Simulation summary

At the EAM (force field) level, orthorhombic Ti-Mo compound TiMo3 in #65 (remark: without LO-TO splitting) shows a highest optical phonon frequency at Γ of 292 cm-1. At the DFT-PBEsol level, orthorhombic GaAlN2 (gallium aluminum nitride) in #26 (remark: without LO-TO splitting) shows a highest optical phonon frequency at Γ of 713 cm-1. According to DFT-PBEsol, cubic La-Zn compound LaZn in #221 (at 4 GPa) (remark: without LO-TO splitting) has a highest optical phonon frequency at Γ of 138 cm-1. At the PET-OMat-S (machine-learned potential) level, NbMoCN in P3m1 (remark: without LO-TO splitting) shows a highest optical phonon frequency at Γ of 584 cm-1. At the PET-OMAD-S (machine-learned potential) level, trigonal Pb3STe2 in #164 (remark: without LO-TO splitting) shows a highest optical phonon frequency at Γ of 163 cm-1. According to PET-OMAD-S (machine-learned potential), tetragonal TaNbC2 (tantalum niobium carbide) in #123 (remark: without LO-TO splitting) has a highest optical phonon frequency at Γ of 606 cm-1. According to DFT-PBEsol, hexagonal Cu-Ru compound CuRu3 in #187 (remark: without LO-TO splitting) has a highest optical phonon frequency at Γ of 285 cm-1. At the DFT (r2SCAN) level, cubic yttrium monoselenide in #225 (on the lattice of YS) (remark: without LO-TO splitting) shows a highest optical phonon frequency at Γ of 258 cm-1.